Calculated properties

gaseous GeH(OMe)2 (name: hydridodimethoxogermanium) was studied in binary-encounter-Bethe (BEB) theory on Hartree-Fock orbitals with an ωB97M-V threshold (remark: not checked against measurements), where its total ionization cross section at an incident electron energy of 70 eV equals 11.8 Å², its total ionization cross section at an incident electron energy of 100 eV equals 11.7 Å², its total ionization cross section at an incident electron energy of 200 eV equals 9.49 Å², its total ionization cross section at an incident electron energy of 500 eV equals 5.67 Å² and its total ionization cross section at an incident electron energy of 1000 eV equals 3.46 Å².